Relaxed structures from a DFT study of the In vacancy at the In core of the 30° Shockley partial in InP (F-43m)

They can include metastable forms and reference structures, such as a clean host or a free molecule. Learned potentials proposed many of the starting structures, and made any amorphous part.

The defect in the dipole's cell (In287P288, charge -3), relaxed in r2SCAN:
575
Lattice="22.3452 -20.4671 0.9988 21.172 20.4671 -0.9253 0 0 16.707" pbc="T T T"
P 13.001 9.792 -0.405
In 27.551 7.215 -0.256
P 27.516 9.774 -0.256
In 15.426 10.633 -0.274
In 29.915 10.641 -0.34
P 17.893 6.387 -0.227
P 25.143 6.371 -0.196
In 20.313 7.225 -0.192
P 20.284 9.783 -0.206
In 22.698 10.629 -0.202
P 15.464 13.194 -0.248
P 22.7 13.186 -0.161
In 17.886 14.047 -0.171
In 25.106 14.039 -0.197
In 25.217 3.811 -0.137
P 17.965 16.603 -0.076
P 25.131 16.593 -0.113
In 20.387 17.481 -0.054
In 15.864 0.436 0.034
In 22.939 0.401 0.021
P 13.524 -0.483 0.14
In 27.97 -3.005 0.233
In 13.559 -3.042 0.294
P 30.516 -7.232 0.391
P 32.971 -3.744 0.367
In 11.187 -6.571 0.485
In 32.924 -6.328 0.483
P 11.23 -4.053 0.495
P 8.741 -7.283 0.621
In 6.348 -2.999 0.74
In 35.407 -2.927 0.85
P 6.391 -0.438 0.873
In 4.059 0.49 0.993
P 42.965 -0.434 1.1
In 40.571 0.444 1.169
P 4.401 3.016 1.242
P 35.622 -0.395 1.282
In 6.848 3.853 1.306
P 6.91 6.401 1.418
In 35.932 3.893 1.518
P 9.976 -0.637 1.631
P 35.978 6.441 1.559
In 9.339 7.214 1.616
P 11.891 2.922 1.718
P 33.525 3.126 1.69
In 31.151 7.285 1.703
P 31.135 9.833 1.732
In 11.776 10.672 1.663
In 14.3 3.826 1.844
P 14.242 6.384 1.763
P 28.764 6.384 1.827
P 16.652 9.788 1.824
In 26.314 10.626 1.839
In 28.826 3.82 1.887
P 21.524 6.375 1.903
In 16.665 7.229 1.851
In 23.936 7.22 1.893
P 23.905 9.779 1.883
In 19.071 10.634 1.881
P 19.092 13.193 1.921
P 26.307 13.183 1.876
In 21.506 14.05 1.937
P 31.265 -0.457 1.977
P 19.182 2.972 1.953
P 26.427 2.964 1.955
In 21.596 3.815 1.967
P 21.567 16.606 2.03
In 23.977 17.48 2.002
P 24.313 -10.541 2.127
P 24.172 -0.452 2.106
In 12.247 0.411 2.142
In 19.352 0.416 2.131
In 26.57 0.402 2.066
In 21.941 -16.561 2.245
In 19.698 -9.847 2.246
In 22.072 -6.464 2.211
P 16.948 -0.434 2.184
P 19.539 -17.472 2.298
P 22.021 -14.027 2.313
In 24.417 -13.043 2.336
P 21.927 -3.871 2.259
In 17.119 -2.996 2.294
In 24.33 -3.019 2.254
In 33.508 0.659 2.332
In 17.218 -13.177 2.384
P 17.234 -10.629 2.425
In 26.717 -9.859 2.416
P 19.617 -7.263 2.351
P 26.832 -7.273 2.36
In 14.774 -6.417 2.443
P 14.715 -3.853 2.408
P 29.225 -3.852 2.353
In 31.635 -2.962 2.389
In 29.228 -6.421 2.452
In 9.967 -3.102 2.477
P 31.716 -10.681 2.557
In 12.388 -9.823 2.566
P 12.365 -7.27 2.61
P 34.158 -7.218 2.599
In 7.538 -6.435 2.717
In 36.588 -6.397 2.828
P 7.561 -3.883 2.777
In 7.824 0.439 2.801
P 36.658 -3.838 2.92
In 39.103 -3 3.018
P 2.974 -0.432 3.1
P 39.374 -0.454 3.238
In 0.586 0.458 3.16
In 36.982 0.382 3.352
P 8.133 2.935 3.376
P 37.105 2.964 3.571
In 10.587 3.731 3.744
P 10.581 6.313 3.727
In 34.785 7.271 3.662
In 32.382 3.985 3.805
P 32.349 6.515 3.796
In 12.993 7.216 3.834
P 13.002 9.789 3.772
In 29.931 10.656 3.832
In 27.558 7.233 3.917
P 27.526 9.791 3.919
In 15.424 10.639 3.902
P 15.453 13.203 3.929
P 15.525 2.968 3.97
P 30.036 2.964 3.963
In 17.953 3.814 4.026
In 25.217 3.815 4.035
P 17.886 6.374 3.951
P 25.151 6.376 3.978
In 20.306 7.221 3.986
P 20.286 9.781 3.97
In 22.701 10.634 3.975
P 22.715 13.194 4.014
In 17.877 14.047 4.011
In 25.126 14.055 3.979
In 30.118 0.379 4.104
P 22.813 2.964 4.062
P 17.945 16.603 4.114
P 25.191 16.616 4.061
In 20.364 17.476 4.127
P 27.73 -0.459 4.194
P 20.58 -0.45 4.206
In 15.666 0.419 4.234
In 22.974 0.404 4.184
P 23.129 -17.461 4.33
In 25.546 -16.577 4.336
In 23.301 -9.852 4.326
In 20.733 -3.016 4.331
In 18.326 -16.608 4.392
P 25.616 -14.036 4.414
In 20.821 -13.177 4.402
P 20.833 -10.629 4.432
P 23.197 -7.267 4.407
In 18.415 -6.423 4.419
In 25.607 -6.438 4.432
P 18.323 -3.854 4.378
P 25.556 -3.863 4.37
In 27.967 -3.012 4.412
P 13.223 -0.438 4.368
P 18.402 -14.054 4.467
In 28.032 -13.191 4.501
P 28.078 -10.638 4.501
In 16.029 -9.806 4.512
P 15.99 -7.25 4.518
P 32.987 -3.731 4.541
In 13.485 -2.992 4.473
P 13.613 -10.653 4.623
In 30.492 -9.802 4.627
P 30.523 -7.225 4.561
In 11.124 -6.364 4.67
In 32.934 -6.318 4.656
P 11.062 -3.769 4.688
P 8.736 -7.256 4.797
In 6.435 -2.993 4.908
In 35.449 -2.968 5.02
P 6.738 -0.436 4.996
In 4.291 0.443 5.135
In 33.594 0.653 5.131
P 42.885 -0.436 5.291
In 40.495 0.443 5.372
P 4.442 2.99 5.408
P 35.842 -0.47 5.485
In 6.878 3.828 5.463
P 6.93 6.384 5.582
In 35.959 3.901 5.677
P 35.987 6.448 5.741
In 9.354 7.21 5.786
In 11.784 10.674 5.84
P 11.84 2.887 5.926
P 33.569 3.106 5.863
P 14.228 6.361 5.945
In 31.145 7.296 5.901
P 31.132 9.841 5.913
In 14.272 3.795 6.033
In 28.814 3.825 6.029
P 28.758 6.389 6
In 16.654 7.217 6.026
P 16.647 9.779 5.997
In 26.312 10.62 6.016
P 19.189 2.97 6.127
P 26.417 2.964 6.129
In 21.602 3.814 6.142
P 21.526 6.373 6.078
In 23.938 7.217 6.066
P 23.903 9.775 6.059
In 19.068 10.628 6.056
P 19.094 13.188 6.092
P 26.3 13.175 6.059
In 21.508 14.049 6.107
P 31.469 -0.384 6.18
P 21.574 16.606 6.194
In 23.984 17.487 6.159
P 24.145 -0.456 6.299
P 16.969 -0.444 6.281
In 19.367 0.413 6.266
In 26.534 0.403 6.268
In 21.929 -16.591 6.426
P 21.923 -3.855 6.446
In 24.335 -3.017 6.443
P 19.517 -17.471 6.475
P 22.003 -14.043 6.506
In 24.424 -13.178 6.508
P 24.432 -10.629 6.53
In 19.648 -9.804 6.525
P 19.588 -7.242 6.538
In 22.015 -6.426 6.491
P 14.714 -3.861 6.535
P 29.253 -3.823 6.527
In 17.115 -3.003 6.45
In 17.225 -13.182 6.567
P 17.219 -10.63 6.609
In 26.854 -9.812 6.586
P 26.856 -7.244 6.554
In 14.776 -6.421 6.601
In 29.272 -6.393 6.631
In 31.669 -2.914 6.566
In 12.106 0.403 6.564
P 31.726 -10.684 6.735
In 12.388 -9.828 6.702
P 12.367 -7.277 6.699
P 34.157 -7.217 6.776
In 7.531 -6.45 6.906
In 9.931 -3.102 6.917
In 36.586 -6.4 7.018
P 7.529 -3.903 6.999
P 36.646 -3.842 7.128
In 39.083 -2.985 7.208
P 3.006 -0.422 7.19
In 7.682 0.453 7.23
In 0.61 0.453 7.279
P 39.314 -0.436 7.463
In 36.921 0.46 7.607
P 8.089 2.968 7.581
P 9.932 -0.629 7.742
P 37.105 3.013 7.763
In 34.773 7.283 7.841
In 10.557 3.749 7.942
P 10.573 6.326 7.909
In 32.368 3.902 7.954
P 32.358 6.458 7.962
In 12.99 7.219 8.011
P 13.004 9.792 7.95
In 29.914 10.641 8.014
P 15.555 2.973 8.143
P 30 2.998 8.128
P 17.893 6.387 8.126
In 27.551 7.215 8.098
P 20.284 9.783 8.147
P 27.515 9.774 8.097
In 15.429 10.633 8.08
P 15.465 13.195 8.106
In 30.173 0.446 8.21
P 22.81 2.961 8.243
In 17.968 3.833 8.197
In 25.217 3.81 8.217
P 25.143 6.37 8.157
In 20.312 7.225 8.161
In 22.698 10.629 8.151
P 22.699 13.186 8.192
In 17.887 14.048 8.183
In 25.106 14.039 8.157
P 25.131 16.593 8.241
P 27.781 -0.442 8.342
P 17.965 16.604 8.278
In 20.388 17.48 8.3
P 20.534 -0.443 8.392
In 15.863 0.435 8.387
In 22.939 0.4 8.375
P 23.138 -17.465 8.503
In 25.561 -16.597 8.5
In 20.713 -3.006 8.524
P 13.523 -0.482 8.493
In 18.339 -16.604 8.584
P 25.628 -14.049 8.6
In 20.819 -13.192 8.611
P 20.82 -10.638 8.64
In 23.246 -9.807 8.638
P 23.209 -7.244 8.613
In 18.386 -6.406 8.628
In 25.629 -6.417 8.638
P 18.298 -3.841 8.559
P 25.571 -3.849 8.552
In 13.557 -3.041 8.647
In 27.987 -2.995 8.587
P 18.401 -14.049 8.654
In 28.053 -13.215 8.669
P 28.085 -10.653 8.693
In 16.009 -9.799 8.704
P 15.964 -7.239 8.7
P 30.522 -7.23 8.746
P 32.972 -3.742 8.721
P 13.585 -10.626 8.801
In 30.504 -9.807 8.806
In 11.187 -6.571 8.839
In 32.936 -6.325 8.837
P 11.229 -4.053 8.848
P 8.741 -7.283 8.975
In 6.348 -3.001 9.094
In 35.41 -2.925 9.204
P 6.393 -0.44 9.227
In 4.06 0.482 9.349
P 42.965 -0.433 9.457
In 40.57 0.439 9.525
P 35.623 -0.393 9.636
P 4.404 3.01 9.604
In 6.853 3.843 9.661
P 6.917 6.394 9.779
In 35.933 3.893 9.875
P 35.978 6.443 9.914
P 9.976 -0.637 9.985
P 33.526 3.128 10.044
In 9.348 7.211 9.972
In 11.782 10.673 10.02
P 11.892 2.921 10.073
P 14.242 6.384 10.119
In 31.152 7.285 10.057
P 31.136 9.833 10.085
In 14.301 3.825 10.198
In 28.826 3.82 10.241
P 28.764 6.384 10.18
In 16.666 7.229 10.205
In 23.936 7.22 10.246
P 16.652 9.788 10.179
P 23.904 9.778 10.236
In 19.071 10.635 10.235
In 26.314 10.626 10.193
P 26.307 13.183 10.23
P 31.265 -0.455 10.331
P 19.182 2.971 10.306
P 26.426 2.964 10.309
In 21.596 3.815 10.321
P 21.523 6.374 10.256
P 19.091 13.193 10.274
In 21.505 14.05 10.29
In 26.571 0.403 10.425
P 21.567 16.606 10.384
In 23.977 17.479 10.357
P 24.172 -0.452 10.462
P 16.947 -0.434 10.537
In 12.247 0.41 10.497
In 19.351 0.416 10.487
In 21.944 -16.594 10.611
P 21.927 -3.853 10.619
In 24.34 -3.014 10.631
P 19.534 -17.473 10.656
P 22.009 -14.047 10.699
In 24.431 -13.19 10.708
P 24.43 -10.639 10.747
P 26.845 -7.254 10.747
P 19.591 -7.242 10.716
In 22.018 -6.422 10.725
P 29.226 -3.845 10.711
In 17.115 -2.994 10.657
In 31.641 -2.958 10.746
In 33.509 0.66 10.688
In 17.219 -13.185 10.76
P 17.217 -10.633 10.783
In 19.647 -9.803 10.761
In 26.851 -9.821 10.784
In 14.771 -6.413 10.806
In 29.259 -6.41 10.818
P 14.713 -3.851 10.762
In 9.967 -3.102 10.832
P 31.72 -10.682 10.922
In 12.388 -9.822 10.923
P 12.364 -7.27 10.963
P 34.158 -7.218 10.956
In 7.537 -6.435 11.072
P 7.561 -3.883 11.132
In 36.589 -6.397 11.183
In 7.825 0.438 11.157
P 36.658 -3.837 11.274
In 39.103 -3 11.373
P 2.975 -0.433 11.457
In 0.587 0.457 11.519
P 39.374 -0.454 11.594
In 36.982 0.383 11.707
P 8.132 2.933 11.735
P 37.105 2.964 11.927
In 34.786 7.272 12.022
In 10.586 3.731 12.099
P 10.58 6.313 12.085
P 32.349 6.516 12.149
P 13.001 9.789 12.129
In 32.382 3.986 12.16
In 12.992 7.215 12.189
In 29.931 10.656 12.186
P 15.525 2.968 12.324
P 30.037 2.965 12.316
P 17.887 6.374 12.305
P 25.152 6.376 12.331
In 20.306 7.221 12.34
In 27.558 7.233 12.27
P 20.286 9.781 12.324
P 27.526 9.792 12.272
In 15.423 10.639 12.257
In 22.701 10.634 12.329
P 15.453 13.202 12.284
In 25.126 14.055 12.333
P 22.813 2.965 12.415
In 17.954 3.813 12.38
In 25.217 3.815 12.39
P 22.716 13.194 12.367
In 17.876 14.047 12.365
P 25.191 16.616 12.416
P 27.73 -0.459 12.55
In 22.974 0.406 12.543
In 30.118 0.38 12.46
P 17.944 16.603 12.468
In 20.364 17.476 12.482
P 20.58 -0.448 12.559
In 15.666 0.419 12.59
P 23.13 -17.462 12.699
In 25.548 -16.58 12.702
P 18.324 -3.854 12.735
P 25.556 -3.862 12.737
In 20.733 -3.012 12.713
P 13.223 -0.438 12.723
In 18.327 -16.608 12.758
P 18.402 -14.053 12.835
P 25.614 -14.04 12.81
In 20.822 -13.176 12.815
P 20.833 -10.629 12.845
P 23.196 -7.267 12.819
In 18.417 -6.42 12.834
In 25.606 -6.435 12.844
In 13.485 -2.992 12.832
In 27.967 -3.011 12.777
In 28.029 -13.192 12.856
P 28.07 -10.638 12.894
In 23.302 -9.851 12.944
In 16.031 -9.804 12.894
P 15.99 -7.248 12.874
P 30.521 -7.224 12.929
P 32.986 -3.732 12.896
P 13.614 -10.652 12.977
In 30.485 -9.801 12.99
In 11.124 -6.364 13.026
In 32.933 -6.319 13.014
P 11.062 -3.769 13.042
P 8.736 -7.256 13.151
In 6.435 -2.992 13.262
In 35.449 -2.968 13.375
P 6.737 -0.435 13.351
In 4.291 0.447 13.492
In 33.593 0.653 13.487
P 42.885 -0.437 13.647
In 40.497 0.447 13.728
P 35.842 -0.471 13.839
P 4.439 2.992 13.773
In 6.872 3.836 13.819
P 6.92 6.389 13.942
In 35.959 3.902 14.035
P 35.987 6.448 14.096
In 9.343 7.213 14.14
P 33.569 3.105 14.217
In 11.775 10.674 14.195
P 11.839 2.888 14.28
P 14.227 6.361 14.3
In 31.145 7.296 14.255
P 31.132 9.841 14.266
In 14.271 3.795 14.387
In 28.814 3.826 14.383
P 21.526 6.374 14.432
P 28.759 6.389 14.353
In 16.653 7.217 14.38
In 23.939 7.218 14.42
P 16.647 9.779 14.351
P 23.903 9.776 14.413
In 19.068 10.628 14.409
In 26.313 10.62 14.37
P 19.094 13.187 14.446
P 26.3 13.175 14.413
P 31.469 -0.386 14.534
P 19.189 2.971 14.48
P 26.418 2.965 14.483
In 21.602 3.815 14.496
In 21.508 14.049 14.461
P 21.574 16.605 14.548
In 23.983 17.489 14.513
P 16.97 -0.444 14.634
In 19.368 0.415 14.622
In 26.533 0.404 14.625
P 24.146 -0.455 14.653
P 19.523 -17.47 14.833
In 21.929 -16.558 14.793
P 21.924 -3.871 14.803
In 17.119 -3.004 14.813
In 24.327 -3.019 14.819
P 22.015 -14.025 14.893
In 17.226 -13.172 14.945
In 24.412 -13.034 14.881
P 19.616 -7.26 14.903
P 26.839 -7.261 14.937
P 14.716 -3.862 14.889
P 29.251 -3.828 14.884
In 31.664 -2.917 14.921
In 12.106 0.403 14.918
P 17.235 -10.624 14.968
In 19.703 -9.842 15.038
In 26.706 -9.848 14.954
In 22.072 -6.455 15.002
In 14.779 -6.424 14.964
In 29.238 -6.404 14.995
P 31.716 -10.681 15.095
In 12.388 -9.828 15.058
P 12.368 -7.277 15.053
P 34.155 -7.218 15.132
P 24.292 -10.54 15.157
In 7.531 -6.45 15.26
In 9.931 -3.102 15.271
In 36.584 -6.4 15.372
P 7.529 -3.903 15.353
P 36.645 -3.843 15.482
P 3.004 -0.421 15.544
In 39.083 -2.985 15.562
In 0.61 0.462 15.633
In 7.682 0.457 15.585
P 39.314 -0.437 15.817
P 8.086 2.972 15.935
In 36.921 0.461 15.961
P 9.931 -0.628 16.095
P 37.108 3.012 16.117
In 34.772 7.283 16.195
In 10.553 3.752 16.294
In 32.367 3.902 16.308
P 10.568 6.328 16.261
P 32.357 6.457 16.316
In 12.986 7.219 16.364
P 15.555 2.973 16.496
P 30 2.997 16.481
In 30.17 0.444 16.563
P 22.81 2.963 16.596
In 17.968 3.832 16.551
P 20.534 -0.442 16.745
P 27.782 -0.446 16.694
P 23.139 -17.462 16.857
In 18.341 -16.589 16.938
In 25.551 -16.557 16.854
P 25.57 -3.873 16.904
P 18.304 -3.847 16.913
In 20.722 -3.007 16.876
P 18.423 -14.044 17.009
P 25.605 -14.025 16.954
In 28.019 -13.19 17.021
In 20.811 -13.038 16.966
P 28.052 -10.638 17.044
P 21.114 -10.542 16.995
P 23.208 -7.555 16.961
In 25.479 -6.469 16.988
In 18.409 -6.421 16.982
In 16.014 -9.808 17.059
P 15.973 -7.243 17.054
P 13.584 -10.627 17.154
In 30.461 -9.81 17.158
